Calculated properties

compound; space group; functional; electron density of states mass [m_e]; effective density of conduction states at 300 K [per cm³]; distance to the next conduction band [eV]; hole mass [m_e]; hole density of states mass [m_e]; effective density of valence states at 300 K [per cm³]
Ti₂MgCaO₆; C2/c; DFT (r2SCAN); 11; 8.7e+20; 0.23; 4.1; 6.8; 4.5e+20